First-principles data

With r²SCAN, we obtain for tetragonal CaSiB3 (I4_1/amd) a crystallographic density Dx of 2.59 g cm⁻³, an E_hull (compound itself excluded from the hull) of 18 meV atom⁻¹, a cohesive energy (E_coh) of 5.51 eV per atom and a DOS(EF) of 0.14 per eV per atom.